* Y5Ge3 in P63/mcm, Li(Ge) center, 16.7% Li-doped: HSE06 hybrid DFT density of states N(E) averaged over approximately E_F ± 0.4 eV 0.575 states/eV per atom
* RhCo2Ni(100) surface in I4/mmm, 3.6 Å thick: DFT (PBEsol) spin polarization around the Fermi energy -69.42 %, highest spin moment of any atom 1.993 μ_B
* ordered W0.75Mo0.25Si2 in P4/mmm, Fe(Mo) center, 1 of 4 replaced: r2SCAN meta-GGA density of states N(E) averaged over approximately E_F ± 0.4 eV 0.107 states/eV per atom, spin polarization around the Fermi energy 16.41 %, cell spin magnetic moment 1.824 μ_B, highest spin moment of any atom 1.860 μ_B
* Ti9GeTe17 in R3m: OFR2 density of states N(E) averaged over approximately E_F ± 0.4 eV 0.475 states/eV per atom
* LaPdZnGe2 in I-4m2, Ga(Zn) center, 1 of 5 replaced: optPBE-vdW density of states N(E) averaged over approximately E_F ± 0.4 eV 0.284 states/eV per atom
* NiGaF6(10-10) surface in R-3, 7.1 Å thick: BEEF-vdW net magnetization 0.2 μ_B/atom
* PdAu2Sn6, (100) film, roughly 10 angstroms thick, using the ordered phase's crystallographic axes: HSE06 hybrid DFT workfunction 4.4 eV
* ordered In0.375Ga0.125Al0.5Sb0.125As0.875 in Pm: HSE06 hybrid DFT computed bandgap energy 0.7 eV
* AuCoO2(11-20) surface in R-3m, 12.9 Å thick: DFT (PBEsol) (remark: doubtful) workfunction 4.8 eV
* VNi5 in Cmmm, neutral Vac(V) center, Ni-rich environment, 36 atoms per supercell: r2SCAN+rVV10 (remark: doubtful: it includes the strain energy of another functional's geometry) E_form 2.2 eV
* K2AgVCl6(10-10) surface in P-3m1, 11.9 Å thick: DFT (PBEsol) γ_surf 0.1 J/m2
* FeTaTe3 in P21/m, sheet, 1L nanosheet: DFT-LDA computed bandgap energy 0.0 eV
* Cs2Ni3S4 in Fmmm, (110) surface, 7.6 Å film: r2SCAN meta-GGA workfunction 3.5 eV
* Y4FeZn3 in P4/mmm, neutral Zn-on-Y antisite (8-fold site), 32-atom cell, from the pure elements: DFT-LDA (remark: doubtful: it includes the strain energy of another functional's geometry) E_form 1.4 eV
* Pt2FeNi2Si2 in C2/m: r2SCAN+rVV10 net magnetization 0.4 μ_B/atom
* ordered Cs0.25Rb0.75Hg in P1: HSE06 hybrid DFT density of states N(E) averaged over approximately E_F ± 0.4 eV 0.522 states/eV per atom, enthalpy of mixing ΔH_mix from the P-1 end members CsHg and RbHg 2.585 meV per atom